First-principles data

monoclinic HfO2, S(O) defect, O site surrounded by 3 Hf atoms averaging 2.08 Å away, m_tot(q = +6) = 0 μB, m_tot(q = +5) = 1 μB, q = +5 not in its ground-state configuration
functional: DFT-r2SCAN
remark: it has rearranged away from the named sites; the same atoms are lower as another defect; one charge is never the lowest (negative U); an unsure charge correction; such energies were too low in their lab check
classical (Franck-Condon) emission energy for radiative electron capture at charge +6: 1.08 eV

β-Si3N4 (space group P63/m), interstitial Pt, net spin 0 μB at charge 0 and 1 μB at charge -1
functional: DD-r2SCAN
remark: one charge is never the lowest (negative U); such values missed their lab check
classical (Franck-Condon) emission energy for radiative electron capture at charge 0: 1.02 eV
Franck-Condon photoionization energy for electron release from charge -1: 3.21 eV
vertical emission energy for recombination of a valence band hole with the defect in charge state -1: 3.74 eV
vertical optical ionization energy, hole to the valence band, initial charge state 0: 5.93 eV

InGaZnO₄ (space group P2/m), substitutional Tc impurity at the Ga site, ordered cations, spin moment of 1 μB in the +3 charge state and 2 μB in the +2 charge state
functional: DD-r2SCAN
remark: such values missed their lab check
classical (Franck-Condon) emission energy for radiative electron capture at charge +3: 2.37 eV
vertical optical ionization energy, hole to the valence band, initial charge state +3: 1.72 eV

α-Al2O3, S(O) defect, net spin moment: 1 μB for charge +5, 0 μB for charge +4
functional: DFT-r2SCAN
remark: it has rearranged away from the named sites; an unsure charge correction; such energies were too low in their lab check
classical (Franck-Condon) emission energy for radiative electron capture at charge +5: 5.37 eV
vertical optical ionization energy, hole to the valence band, initial charge state +5: 1.78 eV

α-quartz SiO2, V(Si) defect, net spin moment: 1 μB for charge -3, 0 μB for charge -4, metastable defect configuration for charge -3
functional: DD-r2SCAN
remark: an unsure charge correction; such values missed their lab check
classical (Franck-Condon) emission energy for radiative electron capture at charge -3: 2.09 eV
Franck-Condon photoionization energy for electron release from charge -4: 4.87 eV
vertical emission energy for recombination of a valence band hole with the defect in charge state -4: 5.71 eV
vertical optical ionization energy, hole to the valence band, initial charge state -3: 8.49 eV

4H-SiC (space group P63mc), interstitial N, net spin 0 μB at charge +1 and 1 μB at charge 0
functional: DFT-HSE06
remark: such energies were too low in their lab check
classical (Franck-Condon) emission energy for radiative electron capture at charge +1: 1.69 eV
Franck-Condon photoionization energy for electron release from charge 0: 2.62 eV
vertical emission energy for recombination of a valence band hole with the defect in charge state 0: 0.52 eV
vertical optical ionization energy, hole to the valence band, initial charge state +1: 1.45 eV

rutile TiO2 (space group P42/mnm), Ag(Ti) defect, net spin moment: 0 μB for charge -1, 1 μB for charge -2, metastable defect configuration for charge -2
functional: DFT-HSE06
remark: the spin is unsure; a lower electronic state was found; depends on the cell's size; the host also self-traps holes; such energies were too low in their lab check
vertical emission energy for recombination of a valence band hole with the defect in charge state -2: 0.14 eV
vertical optical ionization energy, hole to the valence band, initial charge state -1: 2.29 eV

AlN, Si(N) defect, net spin moment: 1 μB for charge 0, 0 μB for charge -1
functional: HISS
remark: such values missed their lab check
classical (Franck-Condon) emission energy for radiative electron capture at charge 0: 2.45 eV
Franck-Condon photoionization energy for electron release from charge -1: 3.94 eV
vertical emission energy for recombination of a valence band hole with the defect in charge state -1: 2.68 eV
vertical optical ionization energy, hole to the valence band, initial charge state 0: 4.17 eV

zinc-blende Si0.5Ge0.5, Ni(Si) defect, ordered alloy, total magnetic moment 1 μB for q = -1 and 2 μB for q = -2
functional: DFT-HSE06
remark: the spin is unsure; such energies were too low in their lab check
classical (Franck-Condon) emission energy for radiative electron capture at charge -1: 0.31 eV
Franck-Condon photoionization energy for electron release from charge -2: 0.53 eV
vertical emission energy for recombination of a valence band hole with the defect in charge state -2: 0.56 eV
vertical optical ionization energy, hole to the valence band, initial charge state -1: 0.78 eV

β-Ga2O3, Ag(Ga) defect, Ga sublattice position coordinated by 6 O atoms, mean separation 2.00 Å, total spin magnetization 1 μB (charge state +1), 2 μB (charge state 0)
functional: DD-r2SCAN
remark: such values missed their lab check
classical (Franck-Condon) emission energy for radiative electron capture at charge +1: 2.97 eV
Franck-Condon photoionization energy for electron release from charge 0: 5.02 eV

Ge, F(i)-V(Ge) pair, net spin moment: 2 μB for charge -1, 1 μB for charge -2
functional: HISS
remark: the spin is unsure; such values missed their lab check
classical (Franck-Condon) emission energy for radiative electron capture at charge -1: 0.13 eV
Franck-Condon photoionization energy for electron release from charge -2: 0.44 eV
vertical emission energy for recombination of a valence band hole with the defect in charge state -2: 0.63 eV
vertical optical ionization energy, hole to the valence band, initial charge state -1: 0.93 eV

GaN, N(i) defect, net spin moment: 2 μB for charge +1, 1 μB for charge 0
functional: DFT-HSE06
remark: such energies were too low in their lab check
classical (Franck-Condon) emission energy for radiative electron capture at charge +1: 0.34 eV
Franck-Condon photoionization energy for electron release from charge 0: 2.24 eV
vertical emission energy for recombination of a valence band hole with the defect in charge state 0: 0.97 eV
vertical optical ionization energy, hole to the valence band, initial charge state +1: 2.88 eV

HfSiO4 (space group I41/amd), vacancy of Si, net spin 4 μB at charge +2 and 3 μB at charge +1, in a metastable form at charge +1
functional: HISS
remark: the same atoms are lower as another defect; such values missed their lab check
classical (Franck-Condon) emission energy for radiative electron capture at charge +2: 5.55 eV
vertical optical ionization energy, hole to the valence band, initial charge state +2: 2.65 eV

diamond cubic Si (space group Fd-3m), Sn on Si's site next to interstitial H, net spin 0 μB at charge +1 and 1 μB at charge 0, in a metastable form at charge +1
functional: DD-r2SCAN
remark: one charge is never the lowest (negative U); such values missed their lab check
classical (Franck-Condon) emission energy for radiative electron capture at charge +1: 1.00 eV
vertical optical ionization energy, hole to the valence band, initial charge state +1: 0.15 eV

monoclinic ZrO2, Si(Zr) defect, net spin moment: 0 μB for charge 0, 1 μB for charge -1, metastable defect configuration for charge 0
functional: HISS
remark: the host also self-traps holes; such values missed their lab check
vertical emission energy for recombination of a valence band hole with the defect in charge state -1: 2.94 eV